Computed values

We ran r2SCAN on AuNbTa$_3$ [#2] and found that its states at Fermi level with spin-orbit coupling is 0.89 per eV per atom.
We ran r2SCAN on FeMnCaC$_2$ [#119] and found that its field gradient Vzz (Ca) is -2.57 ×10²¹ V/m², its field gradient's asymmetry (Ca) is 0.00, its quadrupole coupling size (Ca) is 2.54 MHz, its highest NQR line (Ca) is 0.544 MHz, its field gradient Vzz (Mn) is 5.85 ×10²¹ V/m² and its field gradient's asymmetry (Mn) is 0.00.
We ran r2SCAN on Zn$_5$Rh$_6$Cr [#65] and found that its elastic constant (C11) is 329 GPa, its elastic constant (C12) is 101 GPa, its elastic constant (C13) is 164 GPa, its elastic constant (C22) is 329 GPa, its elastic constant (C23) is 161 GPa and its elastic constant (C33) is 269 GPa.
When cubic cesium tin trichloride is calculated with r²SCAN+rVV10, the electrons per atom (filled shells, Cs 5p) is 6.0, the band centre from the valence band top (filled shells, Cs 5p) is -9.62 eV, the electrons per atom (filled shells, Sn 5s) is 1.8, the band centre from the valence band top (filled shells, Sn 5s) is -6.20 eV, the electrons per atom (filled shells, Sn 5p) is 1.4 and the electrons per atom (filled shells, Cl 3p) is 5.5.
We ran r2SCAN on VMnB2 [Pnma] and found that its electrons per atom (filled shells, V 3d) is 3.9, its band centre from the Fermi level (filled shells, V 3d) is -2.51 eV, its electrons per atom (filled shells, Mn 3d) is 5.8, its band centre from the Fermi level (filled shells, Mn 3d) is -2.61 eV, its electrons per atom (filled shells, B 2p) is 2.7 and its band centre from the Fermi level (filled shells, B 2p) is -4.90 eV.
When RbNa2Ag3Sb2 [R-3m] is calculated with r²SCAN+rVV10, the calculated band gap is 0.75 eV.
When PdAu3Al [C2/m] is calculated with r2SCAN, the volume is 16.4 Å³ per atom.
When Sn$_2$PtRh [#164] is calculated with r2SCAN, the elastic constant (C11) is 187 GPa, the elastic constant (C12) is 137 GPa, the elastic constant (C13) is 100 GPa, the elastic constant (C33) is 282 GPa, the elastic constant (C44) is 81.9 GPa and the elastic constant (C14) is 3.0 GPa.
We ran r2SCAN on W3Co20B6 [Fm-3m] and found that its volume is 9.8 Å³ per atom.
We ran r2SCAN on Mg2Ga4Al [I4/mmm] and found that its field gradient Vzz (Mg) is -0.15 ×10²¹ V/m², its field gradient's asymmetry (Mg) is 0.36, its quadrupole coupling size (Mg) is 0.738 MHz, its highest NQR line (Mg) is 0.216 MHz, its field gradient Vzz (Ga) is 3.49 ×10²¹ V/m² and its field gradient's asymmetry (Ga) is 0.72.
We ran r²SCAN+rVV10 on SnSr$_2$Se$_2$S$_2$ [#11] and found that its nearest neighbours (Sn–S) is 2.40 Å, its nearest neighbours (Sn–Se) is 2.48 Å and its nearest neighbours (Sr–S) is 3.06 Å.
When UMnLi$_2$Te$_4$ [#10] is calculated with r²SCAN+rVV10, the nearest neighbours (Mn–Te) is 2.94 Å, the nearest neighbours (Li–Te) is 2.95 Å and the nearest neighbours (U–Te) is 3.02 Å.